Computed values

When the band of the bend of CH bonded to two C (mixed with the C-C stretch of CH bonded to two C; the 2nd highest in wavenumber of 9 such; one mode per cell) at the reacting site after the step Si-H* + SiPh(OMe)3 → Si-SiPh(OMe)2* + MeOH on H-passivated Si(100)-2×1 surface made up of H–Si–Si–H dimers (A_cell = 1.2 nm²) is calculated with rev-vdW-DF2 (remark: not checked against measurements; the product may have lower forms), the surface-normal component of the infrared intensity per cell is 0.5 km/mol.

We ran rev-vdW-DF2 on the band of the symmetric Rh-O stretch of OH bonded to three Rh (one mode per cell) at the reacting site after the step H2O → OH* + H* (H2O dissociates at a bond to H) on bare rhodium (111) substrate (A_cell = 1.0 nm²) (remark: not checked against measurements; the product may have lower forms) and found that its surface-normal component of the infrared intensity per cell is 2.1 km/mol.

When the band of the C-H stretch of CH2 bonded to two C (the highest in wavenumber of 3 such; 2 modes per cell) at the reacting site after the step Ru(EtCp)2 → C14H17Ru* + H* (Ru(EtCp)2 dissociates at a C-H bond of an ethyl's CH3) on Ir(111), with a quarter layer of O in fcc hollows (2×2) (A_cell = 1.0 nm²) is calculated with PBEsol (remark: not checked against measurements; the product may have lower forms), the surface-normal component of the infrared intensity per cell is 0.1 km/mol.

When the band of the bend of OH bonded to Si (mixed with the Si-O stretch of OH bonded to Si; motion of the slab's own bonds; the lower in wavenumber of 2 such; 4 modes per cell) at the reacting site after the step O-MoOCl3* + H2O → O-MoOCl2(OH)* + HCl (earlier: MoOCl4 binds at O-H and loses Cl as HCl) on α-cristobalite SiO2(101) with a single-silanol density of 4.9 nm⁻² (A_cell = 1.6 nm²) is calculated with r²SCAN+rVV10 (remark: not checked against measurements; the product may have lower forms), the surface-normal component of the infrared intensity per cell is 61 km/mol.